## hexagonal Sc3Al(21-30) surface (space group P6_3/mmc)
r2SCAN meta-GGA results
surface energy: 1.45 J/m^2

## orthorhombic Ba2Pd2Sn(110) surface (space group Fdd2)
r2SCAN meta-GGA results
surface energy: 0.71 J/m^2

## tetragonal PdVO4(310) surface (space group I4_1md)
r2SCAN meta-GGA results
surface energy: 0.50 J/m^2

## orthorhombic YCoGa3Ge(100) surface (space group Cmcm), spin-paired calculation
r2SCAN meta-GGA results
surface energy: 1.18 J/m^2

## hexagonal Sr4Pd5Zn3(10-13) surface (space group P-6m2)
r2SCAN meta-GGA results
surface energy: 0.84 J/m^2

## orthorhombic YMg4Pd(010) surface (space group Pmma)
r2SCAN meta-GGA results
surface energy: 1.02 J/m^2

## tetragonal BaCdBi2(118) surface (space group I4/mmm)
r2SCAN+rVV10 results
surface energy: 0.61 J/m^2

## orthorhombic Ta3W(015) surface (space group Immm)
r2SCAN meta-GGA results
surface energy: 3.05 J/m^2

## cubic Er3Au3Sb4(110) surface (space group I-43d)
r2SCAN+rVV10 results
surface energy: 1.19 J/m^2

## orthorhombic ScAsTe(210) surface (space group Pnma)
r2SCAN meta-GGA results
surface energy: 0.68 J/m^2

## Ca3SnTe4 (space group R-3m), (01-15) surface
r2SCAN meta-GGA results
surface energy: 0.35 J/m^2

## ZnMnFe4O8 (space group F-43m), (311) surface
r2SCAN+U results
remark: may be polar
surface energy: 1.42 J/m^2